First-principles data

H₃O⁺-mediated Sn–O bond hydrolysis in Sn(OH)₂F–OSn(OH)₃ (SnO₂ cluster model) in aqueous solution (3 extra explicit H2O, [etchant] = 1 M, hydrolysis pathway) was studied in PBE0-D3(BJ)/SMD//B3LYP-D4 (remark: this method missed its lab check; includes the metal's uptake of water; the metal may hold too few waters; forms with a further bridge, which can be much lower, were left out), where its Gibbs energy of the reactant complex relative to the separated reactants (25 °C) equals -75.5 kJ/mol, its Gibbs energy of the transition state relative to the separated reactants (Sn-O breaks, 25 °C) equals -36.3 kJ/mol and its Gibbs energy of the product complex relative to the separated reactants (25 °C) equals -65.4 kJ/mol.
the cleavage of the Si–F bond in the SiH₂(SiH₃)–F cluster model of halogen-etched silicon by OH⁻ in aqueous solution (extra explicit waters: 3, etchant: 1 M, mechanism: associative) was studied in DLPNO-CCSD(T)/CBS//B3LYP-D4 plus ωB97M-V/SMD solvation (remark: this method missed its lab check), where its Gibbs energy of the reactant complex relative to the separated reactants (25 °C) equals 35.8 kJ/mol, its Gibbs energy of the intermediate relative to the separated reactants (adduct, 25 °C) equals -13.9 kJ/mol, its Gibbs energy of the second transition state relative to the separated reactants (Si-F breaks, 25 °C) equals -9.1 kJ/mol and its Gibbs energy of the product complex relative to the separated reactants (25 °C) equals -29.2 kJ/mol.
Within DLPNO-CCSD(T)/CBS//B3LYP-D4 plus ωB97M-V/SMD solvation, the aqueous cleavage of the Si-C bond of Si(OH)3-CH2NH2 (a cluster model of a low-k film, as made or after a plasma) by water (3 further explicit waters, in pure water, associative path) (remark: this method missed its lab check) is found to have a Gibbs energy of the reactant complex relative to the separated reactants (25 °C) of 6.4 kJ/mol, a Gibbs energy of the first transition state relative to the separated reactants (Si-O forms, 25 °C) of 55.5 kJ/mol, a Gibbs energy of the intermediate relative to the separated reactants (adduct, 25 °C) of 25.3 kJ/mol, a Gibbs energy of the second transition state relative to the separated reactants (Si-C breaks and H transfer, 25 °C) of 104.7 kJ/mol and a Gibbs energy of the product complex relative to the separated reactants (25 °C) of -105.5 kJ/mol.
Within ωB97M-V/SMD//B3LYP-D4, Si-N bond scission by aqueous HCl in Si(OH)₃-NHSiH₃ (a model cluster for Si3N4) (3 more waters included explicitly, 1 mol dm⁻³ etchant with its components already associated, proceeds associatively) (remark: this method missed its lab check) is found to have a Gibbs energy of the reactant complex relative to the separated reactants (25 °C) of -3.1 kJ/mol, a Gibbs energy of the first transition state relative to the separated reactants (Si-Cl forms, 25 °C) of 28.6 kJ/mol, a Gibbs energy of the intermediate relative to the separated reactants (adduct, 25 °C) of 21.9 kJ/mol, a Gibbs energy of the second transition state relative to the separated reactants (Si-N breaks, 25 °C) of 40.9 kJ/mol and a Gibbs energy of the product complex relative to the separated reactants (25 °C) of 8.1 kJ/mol.
aqueous Ge-O scission with H₃PO₄ as the etching species (GeCl₃-OGeH₃ cluster for GeO₂) (extra explicit waters: 3, etchant: 1 M, mechanism: associative) was studied in LC-ωPBE-D3(BJ)/SMD//B3LYP-D4 (remark: this method missed its lab check), where its Gibbs energy of the reactant complex relative to the separated reactants (25 °C) equals 34.4 kJ/mol, its Gibbs energy of the first transition state relative to the separated reactants (Ge-O forms, 25 °C) equals 44.1 kJ/mol, its Gibbs energy of the first intermediate relative to the separated reactants (adduct, 25 °C) equals 27.0 kJ/mol, its Gibbs energy of the second transition state relative to the separated reactants (2 H transfers, 25 °C) equals 43.7 kJ/mol, its Gibbs energy of the second intermediate relative to the separated reactants (adduct, 25 °C) equals 43.4 kJ/mol and its Gibbs energy of the third transition state relative to the separated reactants (Ge-O breaks, 25 °C) equals 58.9 kJ/mol.
Within ωB97M-V/C-PCM//B3LYP-D4, the aqueous cleavage of the Ge-Si bond of GeH2(SiH3)-SiH3 (a cluster model of SiGe) by F⁻ with NH4⁺ (3 further explicit waters, etchant at 1 mol/L, its parts already together, direct path with no adduct) (remark: this method missed its lab check) is found to have a Gibbs energy of the reactant complex relative to the separated reactants (25 °C) of 41.3 kJ/mol, a Gibbs energy of the first transition state relative to the separated reactants (Ge-F forms, Ge-O forms and Ge-Si breaks, 25 °C) of 172.3 kJ/mol, a Gibbs energy of the intermediate relative to the separated reactants (with the bond broken and a new group on the center, 25 °C) of 167.1 kJ/mol, a Gibbs energy of the second transition state relative to the separated reactants (H transfer, 25 °C) of 167.3 kJ/mol and a Gibbs energy of the product complex relative to the separated reactants (25 °C) of 57.7 kJ/mol.
Within PBE0-D3(BJ)/SMD//B3LYP-D4, Si–Ge bond oxidation by peracetic acid in water (Si(GeH₃)₂F–GeH₃ cluster model of SiGe) (microsolvated by 3 additional H2O, c(etchant) = 1 mol/L, oxidation in multiple steps) (remark: this method missed its lab check) is found to have a Gibbs energy of the reactant complex relative to the separated reactants (25 °C) of 24.9 kJ/mol, a Gibbs energy of the intermediate relative to the separated reactants (adduct, 25 °C) of 48.7 kJ/mol, a Gibbs energy of the second transition state relative to the separated reactants (Ge-O forms, Si-Ge breaks, O-O breaks and 2 H transfers, 25 °C) of 69.4 kJ/mol and a Gibbs energy of the product complex relative to the separated reactants (25 °C) of -411.9 kJ/mol.
the rupture of the Si–N linkage upon HF₂⁻ attack on Si(NH₂)₃–NH₂ (a molecular model of silicon nitride) in aqueous media (extra explicit waters: 3, etchant: 1 M, mechanism: associative) was studied in LC-ωPBE-D3(BJ)/SMD//B3LYP-D4 (remark: this method missed its lab check), where its Gibbs energy of the reactant complex relative to the separated reactants (25 °C) equals 14.5 kJ/mol, its Gibbs energy of the first transition state relative to the separated reactants (Si-F forms, 25 °C) equals 33.1 kJ/mol, its Gibbs energy of the first intermediate relative to the separated reactants (adduct, 25 °C) equals -22.3 kJ/mol, its Gibbs energy of the second intermediate relative to the separated reactants (adduct, 25 °C) equals -22.6 kJ/mol, its Gibbs energy of the second transition state relative to the separated reactants (Si-N breaks, 25 °C) equals 5.3 kJ/mol and its Gibbs energy of the product complex relative to the separated reactants (25 °C) equals -60.5 kJ/mol.
the reaction in which the F⁻ anion, accompanied by the NH₄⁺ cation, splits the Si–C bond of Si(OH)₃–CH₃ (a cluster model of a low-dielectric-constant organosilicate) in water (3 more waters included explicitly, 1 mol dm⁻³ etchant with its components already associated, proceeds associatively) was studied in r2SCAN-D4/SMD//B3LYP-D4 (remark: this method missed its lab check), where its Gibbs energy of the reactant complex relative to the separated reactants (25 °C) equals 4.7 kJ/mol, its Gibbs energy of the first transition state relative to the separated reactants (Si-F forms, 25 °C) equals 53.6 kJ/mol, its Gibbs energy of the intermediate relative to the separated reactants (adduct, 25 °C) equals 40.5 kJ/mol, its Gibbs energy of the second transition state relative to the separated reactants (Si-C breaks and H transfer, 25 °C) equals 149.0 kJ/mol and its Gibbs energy of the product complex relative to the separated reactants (25 °C) equals -76.0 kJ/mol.
the aqueous-phase reaction in which the ClO⁻ anion oxidizes the Si-H bond of a Si(SiH₃)₃-H cluster used to model silicon (microsolvated by 3 additional H2O, c(etchant) = 1 mol/L, oxidation in multiple steps) was studied in LC-ωPBE-D3(BJ)/SMD//B3LYP-D4 (remark: this method missed its lab check), where its Gibbs energy of the reactant complex relative to the separated reactants (25 °C) equals 39.5 kJ/mol, its Gibbs energy of the first transition state relative to the separated reactants (Si-O forms, 25 °C) equals 64.1 kJ/mol, its Gibbs energy of the intermediate relative to the separated reactants (adduct, 25 °C) equals 64.7 kJ/mol, its Gibbs energy of the second transition state relative to the separated reactants (H-O forms, Si-H breaks and O-Cl breaks, 25 °C) equals 124.6 kJ/mol and its Gibbs energy of the product complex relative to the separated reactants (25 °C) equals -354.0 kJ/mol.
Within r2SCAN-D4/SMD//B3LYP-D4, the aqueous cleavage of the Si-C bond of Si(CH2SiH3)2(OH)-CH2SiH3 (a cluster model of SiC or SiCO) by water (3 further explicit waters, in pure water, direct path with no adduct) (remark: this method missed its lab check) is found to have a Gibbs energy of the reactant complex relative to the separated reactants (25 °C) of 8.8 kJ/mol, a Gibbs energy of the transition state relative to the separated reactants (Si-O forms, Si-C breaks and H transfer, 25 °C) of 170.9 kJ/mol and a Gibbs energy of the product complex relative to the separated reactants (25 °C) of -78.3 kJ/mol.
Within LC-ωPBE-D3(BJ)/SMD//B3LYP-D4, hydrolysis of the Si–N bond in the silicon nitride cluster model Si(NH₂)₂F-N(SiH₃)₂ by water in aqueous solution (model with 3 extra explicit waters, reacting associatively in pure water) (remark: this method missed its lab check) is found to have a Gibbs energy of the reactant complex relative to the separated reactants (25 °C) of 21.2 kJ/mol, a Gibbs energy of the first intermediate relative to the separated reactants (adduct, 25 °C) of 46.7 kJ/mol, a Gibbs energy of the second transition state relative to the separated reactants (3 H transfers, 25 °C) of 62.4 kJ/mol, a Gibbs energy of the second intermediate relative to the separated reactants (adduct, 25 °C) of -15.0 kJ/mol, a Gibbs energy of the third transition state relative to the separated reactants (H transfer, 25 °C) of 21.7 kJ/mol and a Gibbs energy of the third intermediate relative to the separated reactants (adduct, 25 °C) of 18.4 kJ/mol.